Calculations on YAl2Sn2 (Cmcm) with r2SCAN yield a N(E_F) of 0.43 per eV per atom. With r2SCAN, we obtain for AlTi3C (Pm-3m, No. 221) a N(E_F) of 0.53 per eV per atom. Calculations on PtMgP (Pmc2_1, No. 26) with r2SCAN yield a N(E_F) of 0.17 per eV per atom. With r2SCAN, we obtain for Ga2V5Ti (P-4m2, No. 115) a N(E_F) of 0.91 per eV per atom. Calculations on La4Rh3Cu (Pmm2) with r2SCAN yield a N(E_F) of 0.62 per eV per atom. With r2SCAN, we obtain for Al3PdSc3Ge2 (P-62m, No. 189) a N(E_F) of 0.42 per eV per atom. With r2SCAN, we obtain for GaZn2Au4Ca (R-3m, No. 166) a N(E_F) of 0.34 per eV per atom. With r2SCAN, we obtain for RuNiYP2 (I-4m2, No. 119) a N(E_F) of 0.54 per eV per atom. Calculations on GaZnBa3 (Cmcm, No. 63) with r²SCAN+rVV10 yield a N(E_F) of 0.61 per eV per atom. Calculations on Nb6GeSb (Pm-3, No. 200) with r2SCAN yield a N(E_F) of 1.23 per eV per atom. Calculations on Ni2Mg3Ca2 (C2/m, No. 12) with r2SCAN yield a N(E_F) of 0.57 per eV per atom. Calculations on Rh2Ni6V (C2/m, No. 12) with r2SCAN yield a N(E_F) of 0.82 per eV per atom. Calculations on AlPt4Ni (Cmmm, No. 65) with r2SCAN yield a N(E_F) of 0.51 per eV per atom. With r2SCAN, we obtain for Pt2Ni (P-3m1, No. 164) a N(E_F) of 0.48 per eV per atom. Calculations on Ba3P (R-3m) with r²SCAN+rVV10 yield a N(E_F) of 0.18 per eV per atom. Calculations on NiBiSe (P3m1, No. 156) with r²SCAN+rVV10 yield a N(E_F) of 0.42 per eV per atom. Calculations on Fe2MgB4 (Immm, No. 71) with r2SCAN yield a N(E_F) of 0.25 per eV per atom. Calculations on SrPt2Sb2 (I4/mmm) with r2SCAN yield a N(E_F) of 0.36 per eV per atom. Calculations on Rh2FeSr2 (C2/c, No. 15) with r2SCAN yield a N(E_F) of 0.46 per eV per atom. With r2SCAN, we obtain for MnV8 (I4/mmm, No. 139) a N(E_F) of 1.34 per eV per atom. Calculations on Cs4Ag3F10 (I4/mmm) with r2SCAN yield a N(E_F) of 0.23 per eV per atom. With r2SCAN, we obtain for ZnRu4Nb3 (I4/mmm, No. 139) a N(E_F) of 0.43 per eV per atom. With r2SCAN, we obtain for Cd2EuP2 (P-3m1, No. 164) a N(E_F) of 0.020 per eV per atom. With r²SCAN+rVV10, we obtain for SnHgAs2 (I-42d, No. 122) a N(E_F) of 0.005 per eV per atom. Calculations on Sr2GaTiO6 (Fm-3m) with r2SCAN yield a N(E_F) of 0.41 per eV per atom. With r2SCAN, we obtain for CuPd4La2P3 (P-4m2, No. 115) a N(E_F) of 0.36 per eV per atom. With r2SCAN, we obtain for ZnCo2HfY (Imm2, No. 44) a N(E_F) of 0.54 per eV per atom. With r2SCAN, we obtain for Sr5Pt2Ga5 (C2/m) a N(E_F) of 0.88 per eV per atom. With r2SCAN, we obtain for AgPd4Rh (Fddd, No. 70) a N(E_F) of 0.71 per eV per atom. With r2SCAN, we obtain for TmCoC2 (Amm2) a N(E_F) of 0.36 per eV per atom. With r2SCAN, we obtain for NiScB3 (Cmcm, No. 63) a N(E_F) of 0.19 per eV per atom. Calculations on Pt8FeV2 (C2/m, No. 12) with r2SCAN yield a N(E_F) of 0.79 per eV per atom.